Calculated properties

We ran r²SCAN on MoCu (R-3m, no. 166) and found that its enthalpy of formation is 0.4 eV/atom.
We ran revPBE on an ultrathin sheet of VZrSe4 and found that its net magnetization is 0.2 μB/atom.
When SnSi3 (R3m) (+3% uniaxial strain along [0001], other dimensions held) is calculated with CHGNet 0.3.0 (machine-learned potential) (remark: without LO-TO splitting), the top zone-centre optical mode is 320 1/cm.
When PbB2CGe (Ima2, no. 46) is calculated with GGA-PBEsol, the cell volume per atom is 16 Å^3/atom.
When NbCrAlC (P-6m2, no. 187) ((11-20) in-plane biaxial strain of +1.6%) is calculated with r²SCAN, the cell volume per atom is 13 Å^3/atom.
We ran r²SCAN on ScAu2 (I4/mmm, no. 139) and found that its cell volume per atom is 18 Å^3/atom.
When LaRhSi3 (I4mm) is calculated with GGA-PBE, the DOS within ~0.2 eV of EF is 0.364 states/eV per atom, the directionally averaged bare plasma frequency is 4.050 eV, the ħω_p,ab is 4.188 eV, the Drude plasma frequency for light polarized along c is 3.759 eV, the directionally averaged resistivity–mean free path product is 17.34 10⁻¹⁶ Ω m² and the resistivity–mean free path product in the basal plane is 16.49 10⁻¹⁶ Ω m².
We ran PET-OMat-S (machine-learned potential) on ordered Ga0.4Al0.6As (R3m, no. 160) and found that its cell volume per atom is 24 Å^3/atom.